Simulation summary

| crystal | case | theory | remark | result |
|---|---|---|---|---|
| missing O atom near the interface of amorphous HfO2 with amorphous SiO2 | 2.0 Å into the amorphous HfO2 from interface 1, total charge 0, reaction: among the atoms of the O vacancy + H2, a step that breaks Hf-H, Hf-O, Hf-H, Hf-O, Hf-O and Hf-H and forms Hf-O, Hf-H, Hf-O, Hf-O, Hf-O, Hf-O, Hf-H, Hf-H and O-Si | HISS + transition-state theory with a kT/h prefactor | one path at one site in one model; a more direct path may be much lower; may include a change elsewhere in the stack; the start differs between HSE06 and r2SCAN; not checked against measurements | log10 of the ZPE-corrected forward rate constant in s⁻¹ at 125 °C 9.5; log10 of the ZPE-corrected forward rate constant in s⁻¹ at 400 °C 11.1 |
| regular Si–Si linkage near the (001) Si/SiO2 interface (model #3) | 1.6 Å into the Si from interface 1, total charge 0, reaction: Si-Si + H2 → Si-H + H-Si | HISS + transition-state theory with a kT/h prefactor | one path at one site in one model; the reactants have a lower arrangement; not checked against measurements | log10 of the ZPE-corrected forward rate constant in s⁻¹ at 125 °C -10.0; log10 of the ZPE-corrected forward rate constant in s⁻¹ at 400 °C -0.4 |
| a Si dangling bond (backed by three Si) near the interface of HfSiO4 on Si(001) | 0.6 Å into the Si from interface 1, the upper (001) face of Si against HfSiO4, total charge 0, reaction: Si• + H2 → Si-H + H | HSE06 + transition-state theory with a kT/h prefactor | one path at one site in one model; the released atom ends up bonded, not free; this method missed its lab check | log10 of the ZPE-corrected forward rate constant in s⁻¹ at 125 °C 1.2; log10 of the ZPE-corrected forward rate constant in s⁻¹ at 400 °C 6.2 |
| As dangling bond (backed by two Ga and one As) near the interface of Al2O3 on As-terminated GaAs(001) | 1.2 Å into the GaAs from interface 1, the upper As-terminated (001) face of GaAs against Al2O3, total charge 0, reaction: As• + H2 → As-H + H | RPBE + transition-state theory with a kT/h prefactor | one path at one site in one model; a route with other bond changes is lower; the released atom ends up bonded, not free; not checked against measurements | log10 of the ZPE-corrected forward rate constant in s⁻¹ at 125 °C 2.3; log10 of the ZPE-corrected forward rate constant in s⁻¹ at 400 °C 6.9; decadic logarithm of the ZPVE-corrected rate constant of the reverse reaction in s⁻¹ at 125 °C 8.2; decadic logarithm of the ZPVE-corrected rate constant of the reverse reaction in s⁻¹ at 400 °C 10.4 |
| near-interface N dangling bond back-bonded to three Ga atoms in Al2O3/Al0.25Ga0.75N(0001) | 1.0 Å into the Al0.25Ga0.75N from interface 2, the N face, (000-1), of Al0.25Ga0.75N against Al2O3, total charge +1, reaction: among the atoms of N-H + H on an anion, a step that breaks N-H and O-H and forms N-H and O-H | r²SCAN + transition-state theory with a kT/h prefactor | one path at one site in one model; a more direct path may be much lower; a higher saddle may be missing; not checked against measurements | log10 of the ZPE-corrected forward rate constant in s⁻¹ at 125 °C -14.2; log10 of the ZPE-corrected forward rate constant in s⁻¹ at 400 °C -2.9; decadic logarithm of the ZPVE-corrected rate constant of the reverse reaction in s⁻¹ at 125 °C -14.2; decadic logarithm of the ZPVE-corrected rate constant of the reverse reaction in s⁻¹ at 400 °C -2.9 |
| Ga dangling bond back-bonded to three N atoms near the interface of SiO2 on the polar faces of Al0.25Ga0.75N | 0.6 Å into the Al0.25Ga0.75N from interface 1, the metal face, (0001), of Al0.25Ga0.75N against SiO2, total charge 0, reaction: Ga• + H2 → Ga-H + H | HSE06 + transition-state theory with a kT/h prefactor | one path at one site in one model; the H2 is bound to the site; the released atom ends up bonded, not free; not checked against measurements | log10 of the ZPE-corrected forward rate constant in s⁻¹ at 125 °C -1.5; log10 of the ZPE-corrected forward rate constant in s⁻¹ at 400 °C 4.6; decadic logarithm of the ZPVE-corrected rate constant of the reverse reaction in s⁻¹ at 125 °C 0.3; decadic logarithm of the ZPVE-corrected rate constant of the reverse reaction in s⁻¹ at 400 °C 5.7 |
| Ga dangling bond back-bonded to three N atoms near the interface of SiO2 on the polar faces of GaN | 0.7 Å into the GaN from interface 1, the Ga face, (0001), of GaN against SiO2, total charge 0, reaction: among the atoms of Ga• + HF, a step that breaks N-Ga, Ga-F and O-H and forms Ga-H, Ga-F and Ga-O | r²SCAN+rVV10 + transition-state theory with a kT/h prefactor | one path at one site in one model; a more direct path may be much lower; more than one step, with one saddle converged; not checked against measurements | log10 of the ZPE-corrected forward rate constant in s⁻¹ at 125 °C -6.8; log10 of the ZPE-corrected forward rate constant in s⁻¹ at 400 °C 1.5; decadic logarithm of the ZPVE-corrected rate constant of the reverse reaction in s⁻¹ at 125 °C 6.8; decadic logarithm of the ZPVE-corrected rate constant of the reverse reaction in s⁻¹ at 400 °C 9.5 |
| near-interfacial oxygen vacancy in the Al2O3/Si(001) system | 1.4 Å into the amorphous Al2O3 from interface 1, the upper (001) face of Si against Al2O3, total charge +1, reaction: H in the O vacancy → the vacancy + H on a nearby anion | HISS + transition-state theory with a kT/h prefactor | one path at one site in one model; not checked against measurements | log10 of the ZPE-corrected forward rate constant in s⁻¹ at 125 °C -21.4; log10 of the ZPE-corrected forward rate constant in s⁻¹ at 400 °C -7.2 |
| missing O atom near the interface of amorphous HfO2 with amorphous In3GaZn2O8 | 1.2 Å into the amorphous HfO2 from interface 2, total charge +2, reaction: H in the O vacancy + H on a nearby anion → the vacancy + H2 | HSE06 + transition-state theory with a kT/h prefactor | one path at one site in one model; an end point may not be fully relaxed; may include a change elsewhere in the stack; the reactants have a lower arrangement; not checked against measurements | log10 of the ZPE-corrected forward rate constant in s⁻¹ at 125 °C 5.1; log10 of the ZPE-corrected forward rate constant in s⁻¹ at 400 °C 8.6 |
| a Si dangling bond (backed by three O) near the interface of SiO2 on Si0.75Ge0.25(001) strained to Si | 3.6 Å into the amorphous SiO2 from interface 2, total charge 0, reaction: Si• + HCl → Si-Cl + H | LC-ωPBE + transition-state theory with a kT/h prefactor | one path at one site in one model; the released atom ends up bonded, not free; an end point may not be fully relaxed; not checked against measurements | log10 of the ZPE-corrected forward rate constant in s⁻¹ at 125 °C 7.0; log10 of the ZPE-corrected forward rate constant in s⁻¹ at 400 °C 9.6; decadic logarithm of the ZPVE-corrected rate constant of the reverse reaction in s⁻¹ at 125 °C -9.2; decadic logarithm of the ZPVE-corrected rate constant of the reverse reaction in s⁻¹ at 400 °C 0.1 |
| silicon dangling bond back-bonded to three carbon atoms near the interface of Al2O3 with the (0001) face of 4H-SiC | 0.8 Å into the 4H-SiC from interface 1, the Si face, (0001), of 4H-SiC against Al2O3, total charge 0, reaction: Si• + H2O → Si-OH + H | HSE06 + transition-state theory with a kT/h prefactor | one path at one site in one model; an end point may not be fully relaxed; more than one step, with one saddle converged; not checked against measurements | log10 of the ZPE-corrected forward rate constant in s⁻¹ at 125 °C 9.6; log10 of the ZPE-corrected forward rate constant in s⁻¹ at 400 °C 11.2 |
| normal O site near the interface of an amorphous HfO2 film on amorphous In2O3 | 5.4 Å into the amorphous HfO2 from interface 1, total charge +1, reaction: O-H → H on another O, sought towards the channel's middle | HISS + transition-state theory with a kT/h prefactor | one path at one site in one model; not checked against measurements | log10 of the ZPE-corrected forward rate constant in s⁻¹ at 125 °C 8.3; log10 of the ZPE-corrected forward rate constant in s⁻¹ at 400 °C 10.4; decadic logarithm of the ZPVE-corrected rate constant of the reverse reaction in s⁻¹ at 125 °C 3.5; decadic logarithm of the ZPVE-corrected rate constant of the reverse reaction in s⁻¹ at 400 °C 7.5 |